monoclinic AuIn4 [C2/m], (100)-oriented surface, 12.1 Å film by DFT-PBEsol → workfunction 4.1 eV
D022 vanadium trialuminide [I4/mmm], (100)-oriented surface, 5.6 Å film by DFT-PBEsol → workfunction 4.5 eV
hexagonal PtAu [P-6m2], (11-20)-oriented surface, 6.9 Å film by DFT (LDA) → workfunction 5.2 eV
CoAgCu3 [Imm2], (010) surface, 3.6 Å film by revPBE → workfunction 4.3 eV
rhombohedral PbSiAsSb [R3m], 2D sheet, 2 layers by MS2 (remark: doubtful) → workfunction 5.0 eV
rhombohedral graphite (C) [R-3m], sheet, 1 layer by DFT (LDA) (remark: doubtful) → workfunction 4.5 eV; vs experiment: C (graphene): work function = 4.5 eV (monolayer, undoped)
monoclinic Hf2ZrTaSe8 [C2/m], 2D sheet, 1 layer by rev-vdW-DF2 → workfunction 5.2 eV
HfTi4N5 [Immm], (001) surface, 22.9 Å film by DFT-PBE → workfunction 3.0 eV
tetragonal HfNi2Si2 [I4/mmm], (100)-oriented surface, 7.5 Å film by DFT-PBEsol → workfunction 4.5 eV
TiSnSe4 [C2/m], sheet, 2 layers by PBE+D3(BJ) → workfunction 5.7 eV
rhombohedral silicon carbide [R-3m], (11-20)-oriented surface, 4.6 Å film by DFT (LDA) → workfunction 4.5 eV; vs experiment: SiC (phase not stated): work function = 3.5 eV (thermionic emission)
cubic Na2CdPb [F-43m], (110)-oriented surface, 8.0 Å film by DFT-PBE → workfunction 3.0 eV